Simulation summary

Compound	Space group	System	Functional	Remark	Result
nitrogen substituting for oxygen in amorphous gallium zinc oxide with Ga:Zn = 2:1	-	on a threefold-coordinated O site with Ga neighbors at 1.85, 1.90 and 1.90 Å in the pristine host	HSE06	a learned potential made the glass; not checked against measurements, and a related check on crystals missed; one site in one model	ε(+/−) − Ev 1.74 eV
alpha-quartz GeO₂	-	Fe_{Ge} defect	HSE06	-	r_min(Fe–O), charge state q = +1 1.69 Å; Fe displacement from the ideal lattice site, charge state +1 0.02 Å; r_min(Fe–O), charge state q = 0 1.74 Å; Fe displacement from the ideal lattice site, charge state 0 0.07 Å; r_min(Fe–O), charge state q = -1 1.85 Å; Fe displacement from the ideal lattice site, charge state -1 0.09 Å
amorphous InGaZnO4	-	H atom (neighbours Zn at 1.69 Å (which has 4 O), Ga at 2.18 Å (4 O); nearest O at 2.23 and 2.27 Å) at interstitial H (charge 0; as H on metal; nearest metals Zn at 1.7 Å, Ga at 2.2 Å, Zn at 2.8 Å, Ga at 2.8 Å and Ga at 3.0 Å)	LAK on r2SCAN geometries	a learned potential made the glass; this form is never the stable one in HSE06	s contribution to the local spin moment in the PAW sphere 0.212 electrons
solid Cu(tfac)2	-	P1̄ phase, molecular solid, 1 formula unit in each primitive cell	r2SCAN+rVV10//rev-vdW-DF2	the same calculation in rev-vdW-DF2 missed its lab check on differences between like compounds	E_sub (no ZPE or thermal corrections) 149.7 kJ/mol; ΔH_sub(298 K) 143.3 kJ/mol
an O vacancy with added N near the interface of amorphous SiO2 on amorphous InGaZnO4 (model 2)	-	0.4 Å into the amorphous SiO2 from interface 1	TASK	one site in one model; shallow levels aren't counted	stable charge state at the a-InGaZnO₄ VBM 0.00 e; defect charge state with the Fermi level at the conduction band edge of amorphous InGaZnO₄ -1 e
4H-SiC	P63mc	Pt on Si's site, on the hexagonal site of Si, net spin 3 μB at charge -1 and 2 μB at charge -2	HSE06	such values missed their lab check	emission linewidth at 0 K for hole capture by the -2 charge state 0.32 eV
A15 Ta₃Sb	-	cell and coordinates from the r²SCAN meta-GGA	LAK	-	average Fermi velocity 4.07 ×10⁵ m/s
Cl substituting for Al at the Σ3 (111)[11̄0] symmetric tilt grain boundary in RuAl with the CsCl structure	-	one solute per 0.62 nm² of boundary area	PBEsol	not checked against measurements	E_seg at the most stable segregation site, relative to a substitutional site in bulk RuAl (negative if bound) -0.96 eV
amorphous In-Ga-Zn oxide (In:Ga:Zn = 3:1:2)	-	O atom (bonded to 1 In and 2 Zn at 1.89 to 2.06 Å), defect-free, quenched sample 1	r2SCAN with semicore states	such values missed their lab check; a learned potential made the glass	C_Q(¹⁷O) 4.50 MHz
clean (111) facet of Cu	-	reaction C2H5O* → C2H4O + H* at a full inhibitor layer of ethanol (bound by EtOH → C2H5O* + ½ H2; 4.7 per nm²), 1.48 nm² surface unit cell	transition-state theory on rev-vdW-DF2//r2SCAN+rVV10	r2SCAN+rVV10 missed its lab check on layers' densities and losses	Arrhenius Ea of the forward reaction at 250 °C 0.85 eV; log10[k₊ (s⁻¹)] for the forward reaction at 250 °C 5.6; log10 of the backward rate constant (s⁻¹) at 250 °C 8.8
*Nb(CH₃)₂ → *Nb(CH₂)(CH₃) + *H on NbSi₂(101̄2) (Si-terminated)	-	-	optB88-vdW//rev-vdW-DF2	this method puts whole depositions too far uphill; a bond is so stretched that an adsorbate may be little more than its pieces	energy change of the surface reaction, each species adsorbed on its own -0.24 eV
Mo in place of one Al atom in the top plane of the Al-terminated Al3Ti(110) surface	-	-	RPBE on rescaled rev-vdW-DF2 geometries	the same calculation in rev-vdW-DF2 missed its lab check on pure metals	substitutional energy of Mo at the Al site (μ_Mo and μ_Al from the pure solids) 1.80 eV; energy change on moving the impurity to this site from an equivalent site 5.4 Å below the surface 0.60 eV
pre-reaction complex of the gas-phase insertion HfCl₄ + SiF₂ → Hf(SiClF₂)Cl₃	-	multiplicity: singlet	ωB97X-D3(BJ)	-	entropy difference ΔS vs. free reactants (298 K, 1 bar) -145.5 J/(mol K); bond length d_Hf–F of the additional bond between the two reacting species 2.22 Å; Hf–F Mayer BO (additional inter-reactant bond) 0.32; Hirshfeld partial charge summed over the first reactant's atoms 0.01 e
amorphous In-Ga-Zn oxide (In:Ga:Zn = 1:3:2)	-	O atom (bonded to 3 Ga; 3.03 Å from the defect) at an O vacancy (charge 0; the missing O was bonded to 3 Ga; nearest metals Ga at 1.4 Å, Ga at 1.7 Å, Ga at 2.1 Å, Ga at 3.5 Å and Ga at 3.5 Å)	HSE06 on r2SCAN geometries	such values missed their lab check; a learned potential made the glass	C_Q(¹⁷O) 3.91 MHz
post-reactive complex in the gas-phase abstraction reaction of IrF₆ with CH₃ to give IrF₅ and CH₃F	-	S = 1	PBE0-D3(BJ)//ωB97X-D3(BJ)	not checked against measurements; strong spin-orbit coupling is left out	enthalpy change from the free reactants at 298 K -232.0 kJ/mol
clean TiN(100) surface	-	reaction [C4H9S]* + Ru(C6H6)(chd) → [C4H9S]Ru(C6H6)* + chd (Ru(C6H6)(chd) = (benzene)(1,3-cyclohexadiene)ruthenium) at a full inhibitor layer of butanethiol (bound by BuSH → C4H9S* + ½ H2; 5.6 per nm²), 1.78 nm² supercell, gas pressure 10 Pa	transition-state theory on r2SCAN+rVV10	not checked against measurements; from a constrained structure, not a true saddle; its electronic state is in doubt; the final products' energy is unknown; the reference layer relaxed to a lower form; with estimated vibrations	log10 of the net rate per site in s⁻¹ at 150 °C, ignoring competing reactions -63.3; log10 of the net rate per site in s⁻¹ at 250 °C, ignoring competing reactions -51.4; log10 of the net rate per site in s⁻¹ at 350 °C, ignoring competing reactions -43.3